Simulation summary

r2SCAN meta-GGA gives AuSe2Sr [C2/m] a volume per atom of 28 Å³/atom. HSE06 hybrid DFT predicts that Cu3Mg4Ru [P4/mmm] has a volume per atom of 15 Å³/atom. r2SCAN meta-GGA gives O8SSeTe2 [Cm] a cell parameter a of 13.03 Å, a b-axis length of 6.660 Å, a c of 4.434 Å, a crystal density of 4.491 g/cm3, a mean NN distance of 1.718 Å and a lattice angle β of the conventional cell of 108.2 degrees. DFT (PBEsol) predicts that Fe2P-type GePt2 [P-62m] has a compression modulus of 205 GPa. MACE-MPA-0 (machine-learned potential) predicts that CdPb2S2Se2Sn [Pm] (-1.6% (100) biaxial strain) has an E_strained − E_unstrained of 2.820 meV atom⁻¹ and a ⟨σ∥⟩ (tension positive) of -1.092 GPa. MACE-MPA-0+D3(BJ) (machine-learned potential) predicts that BaHgI2O2Pb [Cm] has a heat of formation of -1.6 eV per atom. HSE06+D3 gives Ga2InB3N6 [P-62m] a calculated band gap of 2.0 eV. PET-OMat-S (machine-learned potential) gives LaFe2Zn2C [P4/mmm] a heat of formation of -0.2 eV per atom. rev-vdW-DF2 predicts that NS3Sn [R-3] (remark: doubtful: it relaxed to a cell whose proportions differ from the given one's by over 8%) has a volume per atom of 20 Å³/atom. r2SCAN meta-GGA predicts that Hf2Mn3Nb [R-3m] has a magnetic moment of 0.7 μB/atom. HSE06 hybrid DFT predicts that Co3CuNi4 [Cm] (+1.5% (001) biaxial strain) (remark: doubtful: the cells may be in different spin or electronic states, so their differences needn't come from the stated change) has a D(E) averaged from about 0.2 eV below to about 0.2 eV above EF of 0.251 states/eV per atom, a spin polarization P close to the Fermi level of -17.92 % and a largest local spin magnetic moment μ_spin of 2.205 μ_B. r2SCAN+D3(BJ) predicts that alpha-N [Pa-3] ([001]–[110] shear strain: +0.75%) (remark: doubtful) has a mh* (harmonic average over directions) of 8.208 m₀. r2SCAN meta-GGA predicts that GeSi10Sn [P3m1] has a cell parameter a of 3.923 Å, a c of 19.25 Å, a crystal density of 3.055 g/cm3 and a mean NN distance of 2.372 Å. HSE06+D3 gives Br3OV [Aem2] a calculated band gap of 3.4 eV. OFR2 gives MnPtZn2 [I4/mmm] (3 GPa) a D(E) averaged from about 0.2 eV below to about 0.2 eV above EF of 0.254 states/eV per atom, a mean Fermi velocity ⟨vF⟩ of 7.751 10⁵ m/s, a spin polarization P close to the Fermi level of -9.09 % and a largest local spin magnetic moment μ_spin of 3.596 μ_B. DFT-LDA gives S2Zr [P6_3mc] a volume per atom of 21 Å³/atom. PET-MAD-S 1.6+D3(BJ) (machine-learned potential) predicts that LuO4Sb [I4_1/amd] has a compression modulus of 140 GPa. MACE-MPA-0 (machine-learned potential) gives Al2In [I4/mmm] a volume per atom of 20 Å³/atom. r2SCAN meta-GGA predicts that FeNi4Pt4Ru [P4mm] has a magnetic moment of 0.8 μB/atom. WC predicts that Ga2MnNi [P4/mmm] (using the MnPdGa2 cell parameters) has a D(E) averaged from about 0.2 eV below to about 0.2 eV above EF of 0.520 states/eV per atom, a mean Fermi velocity ⟨vF⟩ of 3.638 10⁵ m/s, a spin polarization P close to the Fermi level of -8.90 %, a largest local spin magnetic moment μ_spin of 2.506 μ_B, a magnetocrystalline anisotropy energy (positive for an easy axis) of 0.128 meV atom⁻¹ and a volumetric magnetocrystalline anisotropy Kmc (positive for easy axis, negative for easy plane) of 1.501 MJ/m³. PET-OMat-S (machine-learned potential) predicts that KSbTe2 [R3m] has a heat of formation of -0.5 eV per atom. r2SCAN meta-GGA predicts that Br3Cl4Cs4ISn2 [Amm2] has an electron effective mass of 0.28 m₀. PET-MAD-S 1.6 (machine-learned potential) gives GeRhS [P2_1/c] a volume per atom of 17 Å³/atom. r2SCAN+D3(BJ) predicts that AsS3Sb3 [R-3m] (-0.75% (0001) biaxial strain) has an εzz (z normal to the (0001) plane) of 1.133 %. HSE06 hybrid DFT predicts that Al3As4In3P2 [P3m1] (+0.75% (0001) biaxial strain) has a volume per atom of 25 Å³/atom. MGGAC gives MoNi4Pd2Zn [P-4m2] a D(E) averaged from about 0.2 eV below to about 0.2 eV above EF of 0.452 states/eV per atom. HISS predicts that OsRuZr8 [P-1] has a calculated band gap of 0.0 eV. DFT-LDA gives CuP2Zr [P4/nmm] (3 GPa) a D(E) averaged from about 0.2 eV below to about 0.2 eV above EF of 0.324 states/eV per atom. AM05 predicts that Cr8Ir [I4/mmm] (+3% strain applied along the [001] axis) has a D(E) averaged from about 0.2 eV below to about 0.2 eV above EF of 1.102 states/eV per atom. revTPSS predicts that BePRb [P6_3/mmc] has a heat of formation of -0.4 eV per atom. HSE06 hybrid DFT gives CdHg2ZnTe4 [I-4] (+1.6% biaxial strain in the (001) plane) (remark: doubtful: two programs disagree under PBEsol) a calculated band gap of 0.7 eV. r2SCAN meta-GGA predicts that Ag2O4SiZn [Pc] has an electron effective mass of 0.34 m₀.